First-principles data

Vacancy-assisted yttrium migration in vanadium(III) nitride (P-6m2) (substituting for V, as a complex with a vacant V site) was studied in r²SCAN (remark: not checked against measurements; a structure wasn't relaxed in its final electronic state; activation energies built on it missed their lab check), where its migration barrier within the (001) plane equals 2.81 eV, its upper-bound activation energy for migration in three dimensions equals 3.30 eV and its highest saddle-point energy for solute jumps, relative to the most stable solute–vacancy pair equals 1.02 eV.
Within PBEsol, Nb diffusion along the coincidence interface of Mo(110) with Ti-terminated TiN(111) (matched at 14:13 surface cells, rotated by 0.8°, TiN strained by 0.2% and -2.7%) (remark: the same calculation in r2SCAN missed its lab check; an idealized interface) is found to have a segregation energy relative to the most stable site in bulk Mo (negative = favourable) of 0.06 eV.
gaseous VMe (name: methylvanadium) was studied in G0W0@ωB97X-D3(BJ)//ωB97X-D3(BJ) (remark: not checked against measurements), where its ionization energy of occupied level 7, counted from the highest, degenerate levels grouped equals 20.7 eV.
Within r²SCAN, an O atom (bonded to 3 Ga; 3.84 Å from the defect) at an O vacancy holding one H (charge +1; as H on metal; the missing O was bonded to 3 Ga; nearest metals Ga at 1.9 Å, Ga at 2.2 Å, Ga at 2.6 Å, Ga at 2.7 Å and Ga at 2.9 Å) in Ga2O3 in the amorphous state (remark: not checked against measurements; a learned potential made the glass; without the cell's charged background, about 0.2 eV higher per unit of positive charge; with the core hole its sign may differ) is found to have an initial-state O 1s core-level binding energy shift relative to the O average in the defect-free film of -0.07 eV and an O 1s binding energy shift without final-state effects, relative to the same atom in the absence of the defect of 0.06 eV.
An In atom (bonded to 6 O at 2.09 to 2.42 Å) in non-crystalline In-Zn oxide of metal composition In:Zn = 2:1 (melt-quench model no. 7, without defects) was studied in HSE06 on r2SCAN geometries (remark: such values missed their lab check, which had only other elements; a learned potential made the glass), where its ¹¹⁵In quadrupole coupling C_Q (eQV_zz/h) equals 229 MHz.
diffusion of Ti along the Cu(111)–TaN(0001) coincidence boundary, with Ta-terminated WC-type TaN (4:3 lattice match, 30° rotation, strains of -0.6% and -0.6% in TaN) was studied in PBEsol (remark: the same calculation in r2SCAN missed its lab check; an idealized interface), where its segregation energy relative to the most stable site in bulk Cu (negative = favourable) equals -0.25 eV.
a bilayer of ZrSSe (S-Zr-Se from the bottom) in AbC BaC stacking (sites lettered from the bottom, anions in capitals) was studied in LDA (remark: not checked against measurements), where its VBM energy with the top-side vacuum level set to zero equals -5.942 eV and its energy of the conduction band bottom with the top-side vacuum level set to zero equals -5.582 eV.
Within r2SCAN on HSE06 geometries, Ca on Al's site next to Ti on Al's site in wurtzite AlN (P63mc) (charge -1, spin 1/2, about Cs symmetry, nucleus: Ti with 4 N at 1.90 to 2.05 Å, part of the defect and with the most spin) (remark: transition-metal guests' couplings missed their lab check; the orbital term is left out, and may be large; in a test radical the isotropic part was over 25% off the all-electron value) is found to have a dipolar hyperfine constant T for ⁴⁷Ti (A∥ = a_iso + 2T) of 14.3 MHz.
Within r2SCAN on r2SCAN+rVV10 geometries, a C atom (in C5H12AlO; bonded to 3 H and C) of reacted AlMe2(OiPr) (split into C5H12AlO (on Ta) and H (on Ta)) on bare Ta(110) (coverage 0.81 per nm²) (remark: other products may be lower) is found to have a net Bader charge of the carbon atom in the ground state of 0.00 e, a Bader charge of C with the core hole (hole charge included) of -1.13 e and a number of electrons gained by the adsorbate on core-hole formation from Bader analysis, which overestimates the charge transfer of 0.54.
Within r2SCAN ΔSCF, the metal atom (of those within 4 Å) whose 1s level changes most at interstitial H (charge +1) in amorphous In-Zn oxide (In:Zn = 1:3) (remark: not checked against measurements; a learned potential made the glass; without the cell's charged background, about 0.2 eV higher per unit of positive charge; some sites include a lasting rearrangement of the glass) is found to have a minimum Zn 2p core-level binding-energy shift over 25 Zn sites (relative to the Zn mean in the defect-free film) of -0.33 eV, a Zn 2p core-level binding energy shift relative to the Zn average in the defect-free film (maximum over 25 sites where the atom is Zn) of 0.96 eV, a Zn 2p BE shift vs. the defect-free film's Zn mean (average of the 5 sites with 3 O as bonded neighbors) of 0.58 eV and a Zn 2p BE shift vs. the defect-free film's Zn mean (average of the 20 sites with 4 O as bonded neighbors) of 0.15 eV.
Within ωB97M-V/C-PCM//B3LYP-D4, the aqueous cleavage of the B-O bond of B(OH)F-OSi(OH)3 (a cluster model of borosilicate glass) by HF2⁻ with NH4⁺ (associative route in 1 M pre-associated etchant with 3 extra explicit solvent waters) (remark: this method missed its lab check) is found to have a free energy of the pre-reaction complex with respect to the isolated reactants at 25 °C of 5.9 kJ mol⁻¹, a Gibbs free energy change at 25 °C from the separated reactants to transition state 1 (B-F bond-forming step) of 20.9 kJ mol⁻¹, a relative Gibbs energy of intermediate 1 (adduct, 25 °C, separated reactants = 0) of -21.7 kJ mol⁻¹, a ΔG(separated reactants → TS2) at 25 °C (H transfer) of 20.2 kJ mol⁻¹, a Gibbs free energy of the second intermediate (adduct) relative to the separated reactants at 25 °C of 11.7 kJ mol⁻¹ and a product-complex free energy at 25 °C, referenced to the free reactants of -39.5 kJ mol⁻¹.
an anatase cell of 16 TiO2 units with 1 of its oxygen atoms replaced by sulfur (P1, zero stress) was studied in PBEsol (remark: not checked against measurements; functionals give different space groups), where its lowest zone-centre optical mode frequency (48-atom cell, LO–TO splitting neglected) equals 62 cm^-1 and its highest Γ-point optical phonon frequency (48-atom cell, without LO-TO splitting) equals 801 cm^-1.
Ag_Si in silicon carbodiimide nitride (Aea2) was studied in DD-RSH-CAM, where its d_NN(Ag–C) at q = +3 equals 2.07 Å, its magnitude of the Ag displacement from its lattice site for defect charge +3 equals 1.16 Å, its d_NN(Ag–C) at q = +2 equals 2.03 Å, its magnitude of the Ag displacement from its lattice site for defect charge +2 equals 2.05 Å, its d_NN(Ag–C) at q = +1 equals 2.02 Å and its magnitude of the Ag displacement from its lattice site for defect charge +1 equals 1.96 Å.
A surface Zn atom (bonded to 3 O, and to N of the adsorbate; 0.1 Å above the adsorbate-free surface's top heavy atom; one of 2 alike) beside the adsorbed product of the step SiH2(NEt2)2 → SiH2(NEt2)* + NEt2* on bare wurtzite ZnO(10-10) (coverage 0.75 per nm²) was studied in HSE06 ΔSCF on r2SCAN+rVV10 geometries (remark: its lab check passed, but had no case like this; the product may have lower forms), where its Zn 2p3/2 relative binding energy (substrate line set to zero) equals -0.03 eV.
Within HSE06//r2SCAN+rVV10, the removal of one surface atom as SiH3(g) on H-saturated 4H-SiC(000-1) (one H on each topmost C) after 8.1 H/nm² of adsorption (simulation cell with a 0.98 nm² cross-section parallel to the surface) (remark: not checked against measurements; a rebuilt layer, which a real surface needn't reach; an upper bound; on the hexagonally stacked one of this polytype's two terraces) is found to have an E_removal (easiest site found, any ligands from the surface) of 3.35 eV.
Nb_Dy in cubic dysprosium sesquioxide (Wyckoff 8a site, 6-fold coordinated by O, mean neighbour distance 2.28 Å) was studied in r²SCAN (remark: the spin is unsure), where its non-4f unpaired-electron count for net charge +2 equals 0.0, its non-4f unpaired-electron count for net charge +1 equals 1, its non-4f unpaired-electron count for net charge 0 equals 2 and its non-4f unpaired-electron count for net charge -1 equals 3.
a 4-atom In cluster on TiN(111) terminated by a complete F layer at the positions of the next N layer (non-reacted adsorption configuration) was studied in RPBE (remark: the same calculation in r2SCAN+rVV10 missed its lab check; an idealized termination), where its flat-lying to heaped or upright conversion energy equals 0.39 eV.
Within r2SCAN+rVV10, an antiparallel bilayer of CdI2-type ZnCl2 on HfS2 midway between AbC AcB and AbC BaC stacking (bottom-up stacking notation, uppercase anions, strained into a commensurate 1×1 cell) (remark: not checked against measurements) is found to have an energy referenced to the AbC AcB stacking order of 14.80 meV per unit cell, an interlayer spacing d (between the facing atomic planes) of 3.195 Å and a potential step (top vacuum minus bottom vacuum) of 70.2 mV.
Within rev-vdW-DF2, loss of CH3 from surface-bound AlMe2Cp, with both fragments left adsorbed, on Al/Ni-terminated NiAl(110) (remark: this method missed its lab check; an adsorbate's ring lies on the surface, and has nearly left its metal) is found to have a reaction barrier measured from the adsorbed reactant of 0.38 eV.
Within r²SCAN, an O atom (bonded to 2 In and 2 Ga; 3.15 Å from the defect) at interstitial H (charge -1; as a hydroxyl; nearest metals In at 2.5 Å, Ga at 2.6 Å, Ga at 2.6 Å, In at 3.0 Å and Ga at 3.2 Å) in non-crystalline In-Ga oxide of metal composition In:Ga = 1:5 (remark: such values missed their lab check; a learned potential made the glass; metals trap two of the electrons, and in HSE06 such forms are almost never as stable as charge +1) is found to have a NQCC C_Q for ¹⁷O of -4.56 MHz and an EFG asymmetry parameter η of 0.01.
the vapor-phase conversion of InCl3 and GeH4 into InHCl2 and GeH3Cl by exchange of ligands was studied in ωB97M-V//ωB97X-D3(BJ) (remark: not checked against measurements), where its enthalpic barrier at 298 K from infinitely separated reactants along the singlet reaction path equals 81.4 kJ mol⁻¹.
a substrate-free ZrO2 film with a thickness of 6 cation layers, cut parallel to the (100) plane of the polar Pca21 crystal (P ∥ c, 1 × (O → 2 F) per face, 26 Å² cell) was studied in r2SCAN on r2SCAN+rVV10 geometries (remark: not checked against measurements; the bare film is only metastable), where its formation energy of the F-substituted slab from the clean slab and HF with loss of H2O, per O replaced by 2 F (negative if favourable) equals -2.619 eV.
Be on B's site next to C on B's site in h-BN (P63/mmc) (at the measured lattice, charge 0) was studied in r²SCAN, where its atoms-in-molecules (AIM) charge of one nitrogen atom 0.7 Å from the defect's center equals -1.83 e, its atoms-in-molecules (AIM) charge of one nitrogen atom 1.9 Å from the defect's center equals -1.81 e, its atoms-in-molecules (AIM) charge of one nitrogen atom 2.0 Å from the defect's center equals -2.24 e, its average net Bader charge of 2 boron atoms at a distance of 2.2 Å from the defect centre equals 2.21 e, its atoms-in-molecules (AIM) charge of one nitrogen atom 2.6 Å from the defect's center equals -1.85 e and its atoms-in-molecules (AIM) charge of one nitrogen atom 2.7 Å from the defect's center equals -2.25 e.
a substitutional hydrogen impurity on a host site 0.7 Å below the stepped (321) face of molybdenum (including vacancy formation, with H sitting at the side of the vacancy) was studied in rev-vdW-DF2 (remark: metastable, as the impurity lies lower away from the site), where its vertical offset of H above the highest atoms of the clean substrate equals 0.08 Å, its off-center displacement of H equals 2.30 Å, its shortest H–Mo distance equals 1.89 Å, its q_Bader(H) equals -0.42 e and its maximum host-atom displacement equals 0.09 Å.